Simulation summary

When the Zr(La) defect in A-La2O3 (in the q = -1 charge state) is calculated with DFT (r2SCAN) (remark: such values missed their lab check), the average initial-state O 1s core-level shift (CLS, binding-energy scale) from pristine bulk for 2 atoms in the shell 2.1 Å from the defect center, lower in value of the shell's 2 environments is 0.18 eV, the O 1s BE shift vs. defect-free bulk in the initial-state approximation (single atom 2.1 Å from the defect centre, higher-valued of 2 environments at this distance) is 0.29 eV, the initial-state O 1s BE shift vs. the perfect crystal (avg. of 2 atoms, 2.2 Å from defect center) is 0.00 eV and the initial-state O 1s BE shift vs. the perfect crystal (avg. of 2 atoms, 3.4 Å from defect center) is -0.27 eV. When interstitial hydrogen in amorphous indium zinc oxide (In:Zn = 1:2) (independent structural model 6 with 156 atoms) is calculated with r2SCAN + transition-state theory (remark: a learned potential made the glass; the activation energy is too high, to judge by measurements), the log10 of the diffusion pre-exponential factor D_0 in cm²/s, charge state +1, 100 to 400 °C is -0.7. We ran HISS on Si on Hf's site near the interface of amorphous HfO2 on amorphous InGaZn4O7 (2.5 Å into the amorphous HfO2 from interface 1, at a site bonded to 7 O) (remark: one site in one model; shallow levels aren't counted; includes a wider rearrangement of the stack) and found that its stable defect charge at E_F − E_V = 0, with E_V that of a-InGaZn4O7 is 2 e and its defect charge state with the Fermi level at the conduction band edge of amorphous InGaZn4O7 is 0.00 e. When one impact of a neutral 50 eV Ar atom on rearranged configuration of F- and NH-bearing amorphous Si3N4 (incident at 75° from the normal, on a line that passes 1.95 Å from F 0.4 Å below the top and 1.99 Å from H 0.7 Å above the top, slab at 0 K, depths below the host's highest atom, negative above it) is calculated with r2SCAN molecular dynamics (remark: one trajectory, not a mean; a learned potential made the glass), the lattice kinetic energy of the slab at time 0.8 fs is 0.00 eV, the lattice kinetic energy of the slab at time 5 fs is 0.00 eV, the lattice kinetic energy of the slab at time 9.2 fs is 0.00 eV, the lattice kinetic energy of the slab at time 13.4 fs is 0.00 eV, the lattice kinetic energy of the slab at time 17.6 fs is 0.00 eV and the lattice kinetic energy of the slab at time 21.8 fs is 0.00 eV. When the reaction NH2* + H2O2 → OOH* + NH3 (surface group's replacement) on (10-10) surface of AlN with one NH2 group on each outermost aluminum atom and one hydrogen atom on each outermost nitrogen atom (A_cell = 0.93 nm²) is calculated with rev-vdW-DF2//r2SCAN+rVV10 (remark: not checked against measurements; other bonds change too), the E_act (adsorbed reactants → TS) is 0.72 eV, the barrier height measured from the separated reactants is -0.04 eV and the activation energy of the back reaction from an intermediate is 0.17 eV. When an O atom (bonded to C, and to Ge of the surface) of intact adsorbed acetone on bare Ge(100), with buckled dimers (p(2×2)) (coverage 0.78 per nm²) is calculated with PBEsol ΔSCF on r2SCAN+rVV10 geometries (remark: not checked against measurements), the core-level O 1s binding-energy shift (relative to O bonded to C in gaseous acetone) is -2.64 eV. We ran r2SCAN+rVV10 on a shorted capacitor of wurtzite Al0.67Sc0.33N (0001) between Pt(111) electrodes (8 cation planes thick, ordered alloy with zigzag chains of the rarer cation, fcc Pt strained to fit the film, abrupt single-domain model, polarized from bottom to top, with one N moved from the film's outermost layer into the electrode at the top interface, one per 55 Å², neutral cell) (remark: not checked against measurements) and found that its energy with that N displaced into the electrode, relative to leaving it in place is 3.10 eV, its number of electrons accepted from the defect by the atoms of the bottom electrode itself, from Bader charge analysis is 0.17, its number of electrons accepted from the defect by the atoms of the top electrode itself, from Bader charge analysis is 0.80, its Bader charge of the shifted N atom is -0.68 e and its distance of the displaced N past the first metallic plane of the electrode is 1.59 Å. We ran DFT (r2SCAN) on an O atom (neighbours Ga at 1.85 Å (which has 3 O), In at 2.15 Å (5 O), In at 2.32 Å (5 O), In at 2.34 Å (5 O); 2.86 Å from the defect) at an O vacancy holding one H (charge 0; as H on metal; the missing O was bonded to 2 In and 2 Zn; nearest metals Zn at 1.8 Å, In at 2.1 Å, Zn at 2.5 Å, In at 2.5 Å and Zn at 3.7 Å) in amorphous phase of In-Ga-Zn-O with 3:1:1 cation stoichiometry (remark: not checked against measurements; a learned potential made the glass; it may ionize in a larger cell; this form is never the stable one in HSE06) and found that its ¹⁷O a_iso is -62.3 MHz, its ¹⁷O HFC tensor principal value of least magnitude is -53.6 MHz, its intermediate-magnitude ¹⁷O A-tensor principal component is -53.7 MHz and its principal ¹⁷O hyperfine coupling constant of largest magnitude is -79.6 MHz. We ran transition-state theory on r2SCAN+rVV10 on a single Ni adatom at an A step (with a square microfacet) of Au(111) (remark: this method missed its lab check on barriers) and found that its step-edge diffusion hop rate per path along the lower side of the step at 25 °C is 170 s⁻¹, its step-edge diffusion hop rate per path along the lower side of the step at 100 °C is 22000 s⁻¹, its step-edge diffusion hop rate per path along the lower side of the step at 250 °C is 5.4e+06 s⁻¹ and its step-edge diffusion hop rate per path along the lower side of the step at 400 °C is 1.2e+08 s⁻¹. When NH2 adsorbed on Rh(111) precovered with 3.0 PF3 per nm² (1.01 nm² cell) is calculated with rev-vdW-DF2 (remark: this method missed its lab check on clean surfaces), the formation energy ΔE_f with respect to gaseous NH3 and H2 is -0.54 eV and the change in adsorbate binding energy from the clean surface (positive = weakened, negative = strengthened) is -0.06 eV. We ran hybrid DFT (HSE06) on Li on Ga's site in beta-Ga2O3 in C2/m (charge 0, spin 1, on the Ga site with 4 O at a mean 1.84 Å, about C1 symmetry, nucleus: Li with 4 O at 1.81 to 1.97 Å, part of the defect, 1.97 Å from the atom with the most spin) and found that its isotropic HFCC of ⁷Li is -2.95 MHz, its dipolar HFCC A_dip of ⁷Li (A∥ = A_iso + 2A_dip) is -1.53 MHz, its ⁷Li quadrupolar coupling constant C_Q is 0.19 MHz, its atomic spin population (Voronoi partitioning) is -0.005 electrons, its s-orbital spin population in the atom's PAW sphere is -0.001 electrons and its p contribution to the site's PAW-sphere spin magnetisation is -0.002 electrons. When interstitial He at the C core of the basal 90° Shockley partial in SiC in P6_3mc, #186 (4H polytype, Burgers vector 1/3⟨1-100⟩, line along ⟨11-20⟩, glide plane (0001), core structure: glide set, with the double-period reconstruction, one defect per 12.3 Å of line) is calculated with DFT (r2SCAN) (remark: this method missed its lab check in Si), the defect–dislocation binding energy for q = 0, positive for attraction is 0.63 eV. When the Ti-C pair (Ti on Co's site and interstitial C) in Co in Fm-3m, #225 (supercell of 108 sites, pair distance 2.05 Å, 4 shared host neighbours, C with 5 neighbouring Co) is calculated with DFT (r2SCAN), the change in relaxation volume upon pair formation is 1.2 Å3, the largest displacement among the host lattice atoms is 0.20 Å, the QTAIM atomic charge q(Ti) is 1.38 e, the nearest Ti–Co separation is 2.48 Å, the off-centre shift of titanium relative to its lattice site is 0.14 Å and the QTAIM atomic charge q(C) is -1.10 e. We ran rev-vdW-DF2 on the Al(CH3)2Cl/Al3Sc(111) adsorption system (Al/Sc-terminated, 16.4 Al/nm² preadsorbed) (slab cell with a surface area of 1.16 nm²) (remark: this method missed its lab check on clean surfaces; the surface itself rearranges; an adsorbed state may be short-lived) and found that its chemisorption or physisorption energy (negative if bound) is -1.41 eV. When the reaction Ru(acac)2(CO)2* + O* → Ru(CH3C(O)CHC(CH2)O)(acac)(CO)2* + OH* on Ru(10-15) (acac: acetylacetonate) is calculated with RPBE//rev-vdW-DF2 (remark: a lower path, on which other bonds change too, may exist; the barrier may be far too high, as the path may not begin at the reactant's lowest pose), the energy barrier measured from the isolated adsorbed reactants is 2.28 eV. When Cu substituting for Ga near the a-SiO2/a-InGaZnO4 interface (2.8 Å from interface 1 on the amorphous InGaZnO4 side) is calculated with TASK (remark: one site in one model; the glass itself may hold the carrier; involves a charge at which the stack's own anions bond to each other), the defect level (+2/+1) above E_V of a-InGaZnO4 is 0.04 eV.